Calculated properties

LiIn2PaSe4 (space group P2/m) / r²SCAN+rVV10 shifted to the HSE06 gap / refractive index at 589 nm nearly normal to the bc plane 3.37 / refractive index at 589 nm for light polarized along b 3.59 / RI at 589 nm (9° from the c axis) 3.96
NdMg2Ag (space group Fm-3m) / r2SCAN meta-GGA / reflectance at 450 nm 52 % / reflectance at 550 nm 52 % / reflectance at 633 nm 43 % / reflectance at 650 nm 44 %
Nb4GaGe (space group P4/mcc) / r2SCAN meta-GGA / reflectance at 450 nm 54 % / reflectance at 550 nm 54 % / reflectance at 633 nm 55 % / reflectance at 650 nm 55 %
Au3Sb (space group Pnma) / HSE06 hybrid DFT / bandgap calculated with spin–orbit coupling (SOC) 0.00 eV
Tl2Rh2SnS6 (space group P-31m) / HSE06 hybrid DFT / calculated smallest direct gap 1.35 eV / bandgap calculated with spin–orbit coupling (SOC) 0.98 eV / calculated direct gap Eg,dir with spin-orbit coupling included 1.27 eV
TlPbBiCl6 (space group P-31c) / r²SCAN+rVV10 / thallium electric field gradient (Vzz) 2.27 ×10²¹ V/m² / EFG asymmetry (Tl) 0.00 / lead electric field gradient (Vzz) 5.40 ×10²¹ V/m² / EFG asymmetry (Pb) 0.00 / bismuth electric field gradient (Vzz) 2.31 ×10²¹ V/m² / EFG asymmetry (Bi) 0.00
Ti4Fe3Pt (space group P4/mmm) / r2SCAN meta-GGA / absolute value of the spin moment μS at the Ti site (SOC included) 0.66 μ_B / total ms (with SOC) 1.83 μB per formula unit
Au2ZnAl (space group C2/m) / r2SCAN meta-GGA / ħω_p (intraband, unscreened) 7.92 eV / lowest bare plasma energy over all polarisations 7.59 eV / lowest plasmon energy 15.28 eV / LSPR quality factor −ε′/ε″ (λ = 633 nm) 0.64 / αs (opaque sample) 23 % / luminous transmittance of a 10 nm thick film 15 %
PuSe2Br2 (space group P-1) / r²SCAN+rVV10 / VBM-referenced center of mass of the occupied Br 4p partial DOS -2.59 eV
Ba2MnPt4Ga3 (space group P-4m2) / r2SCAN meta-GGA / heat of formation -0.82 eV atom⁻¹
AgCu3Cr8Se16 (space group R3m) / r2SCAN meta-GGA / DOS at the Fermi level 0.34 per eV per atom
CaPd2Zn9 (space group I41/amd) / r2SCAN meta-GGA / shear modulus 21.0 GPa / E 58.8 GPa / lateral contraction ratio ν 0.40 / density 7.37 g/cc / B 95.2 GPa / A^U 2.3
Hf2MnCu (space group P4/mmm) / r2SCAN meta-GGA / ħω_p 4.37 eV / Fermi velocity vF (rms) 4.23 ×10⁵ m/s / electrical resistivity times electron MFP 11.8 ×10⁻¹⁶ Ω m² / minimum plasma frequency 3.13 eV / maximum plasma energy ħω_p 4.87 eV / product of resistivity and electron mean free path along the most favourable axis 9.55 ×10⁻¹⁶ Ω m²
C16H21N3 (space group Cc) / HSE06 hybrid DFT / calculated energy gap 4.30 eV
NaNi4S2 (space group Cmmm) / r2SCAN meta-GGA / average QTAIM atomic volume of Na 9.5 Å³ / average QTAIM atomic volume of Ni 11.2 Å³ / average QTAIM atomic volume of S 22.9 Å³
Ta4W3Mo (space group Pmmm) / r2SCAN meta-GGA / mean net atomic charge of Ta from Bader analysis 0.67 e / mean net atomic charge of W from Bader analysis -0.73 e / mean net atomic charge of Mo from Bader analysis -0.48 e